Computed values

crystal; system; method; remark; result
decomposition of surface-bound Al(CH3)2F to surface-bound Al(CH3)2 and fluorine adatom on Mo(321); -; r2SCAN+rVV10//rev-vdW-DF2; this method puts whole depositions too far uphill; reaction energy for separately adsorbed reactants and products -0.28 eV
reaction Ru(cymene)(chd)* → Ru(chd)* + cymene* on Ru(0001); chd: 1,3-cyclohexadiene, cymene: p-cymene; optB88-vdW//rev-vdW-DF2; this method puts whole depositions too far uphill; reaction energy for separately adsorbed reactants and products -2.56 eV
SiOCH model surface of methylated a-SiO2 (2.8 Si-CH3/nm², 1.4 OH/nm²); reaction O-H* + B2H6 → O-BH2* + BH3* + H2 (with further changes of bonds), slab cell with a surface area of 1.45 nm²; ωB97M-V//r2SCAN+rVV10; "not checked against measurements; one patch of a glass that a learned potential made; the slab may have a lower form"; reaction energy between isolated reactants and isolated products, surface annealed -0.01 eV